Simulation summary

r²SCAN predicts that Ni9SiB2 (Pnma, no. 62) has a ρ of 8.20 g cm⁻³, an energy relative to competing phases of 57 meV atom⁻¹, a cohesive energy E_c of 5.16 eV atom⁻¹ and a Fermi-level density of states of 0.69 per eV per atom.

r²SCAN gives Li2Rh2ZnAl2Si (P-4m2, no. 115) a ρ of 5.83 g cm⁻³, an energy relative to competing phases of 120 meV atom⁻¹, a cohesive energy E_c of 4.04 eV atom⁻¹ and a Fermi-level density of states of 0.33 per eV per atom.

r²SCAN predicts that LuPd2 (I4/mmm, no. 139) has a ρ of 11.88 g cm⁻³, a cohesive energy E_c of 5.00 eV atom⁻¹ and a Fermi-level density of states of 0.534 per eV per atom.

r²SCAN+U predicts that zinc ferrite (P2_1/m, no. 11) has a ρ of 4.32 g cm⁻³ and an energy relative to competing phases of 73 meV atom⁻¹. As measured, ZnFe2O4 (franklinite, spinel, Fd-3m) has a density of 5.32 g/cm³ (specific gravity of mineral).

r²SCAN gives Pb3CuRu4O14 (R-3m, no. 166) a ρ of 8.22 g cm⁻³, an energy relative to competing phases of 23 meV atom⁻¹, a cohesive energy E_c of 4.66 eV atom⁻¹ and a Fermi-level density of states of 0.30 per eV per atom.

r²SCAN+rVV10 gives CsSc13In12Hf5Se36 (P-1, no. 2) a ρ of 5.36 g cm⁻³, an energy relative to competing phases of 36 meV atom⁻¹ and a cohesive energy E_c of 4.69 eV atom⁻¹.

r²SCAN predicts that Mg4Hg2O3 (P-3m1, no. 164) has a ρ of 7.72 g cm⁻³, a cohesive energy E_c of 3.71 eV atom⁻¹ and a Fermi-level density of states of 0.132 per eV per atom.

r²SCAN+rVV10 predicts that K12Hg2BiTe5 (R-3m, no. 166) has a ρ of 3.44 g cm⁻³, an energy relative to competing phases of 10 meV atom⁻¹ and a cohesive energy E_c of 2.37 eV atom⁻¹.

GGA-PBEsol predicts that ErPt (P6_3/mmc, no. 194) has a ρ of 13.58 g cm⁻³, an energy relative to competing phases of 64 meV atom⁻¹ and a Fermi-level density of states of 0.37 per eV per atom.

r²SCAN gives CaHfN2 (R-3m) a ρ of 7.88 g cm⁻³, an energy relative to competing phases of -183 meV atom⁻¹ and a cohesive energy E_c of 6.32 eV atom⁻¹.

r²SCAN gives strontium hexafluorotitanate (Fm-3m, no. 225) a ρ of 2.63 g cm⁻³, an energy relative to competing phases of 14 meV atom⁻¹ and a cohesive energy E_c of 5.36 eV atom⁻¹.

r²SCAN predicts that Hf4GaPb2N2 (P6_3/mmc, no. 194) has a ρ of 12.06 g cm⁻³, a cohesive energy E_c of 5.79 eV atom⁻¹ and a Fermi-level density of states of 0.374 per eV per atom.

r²SCAN gives Ti2InN (P-3m1, no. 164) a ρ of 6.35 g cm⁻³, a cohesive energy E_c of 5.19 eV atom⁻¹ and a Fermi-level density of states of 0.69 per eV per atom. Experimentally, Ti2InN (P63/mmc) has a density of 6.54 g/cm³ (theoretical density from lattice parameters).

r²SCAN+rVV10 predicts that Be2Se3 (Cm) (no spin) has a ρ of 4.32 g cm⁻³ and a cohesive energy E_c of 3.79 eV atom⁻¹.

r²SCAN predicts that neodymium iridate (Imm2, no. 44) has a ρ of 9.32 g cm⁻³ and an energy relative to competing phases of 38 meV atom⁻¹.

r²SCAN gives LuCuS2 (P3m1) a ρ of 6.46 g cm⁻³, an energy relative to competing phases of -18 meV atom⁻¹ and a cohesive energy E_c of 5.07 eV atom⁻¹.